HSE06 hybrid DFT predicts that Ba3AlN3 [C2/m, #12] has a computed energy gap of 1.7 eV. HSEsol gives Ga3AlAs4 [I-42m] a computed energy gap of 1.8 eV. When Ga0.75Al0.25As (alloy, F-43m) is measured, the band gap is 1.81 eV (film, 300 K, direct, reflectivity). HSE06 hybrid DFT predicts that KGaSnSi4P2 [P3m1, #156] has a computed energy gap of 0.4 eV. DD-RSH-CAM predicts that Al2Ti3Si2O13 [P31m, #157] has a computed energy gap of 5.5 eV.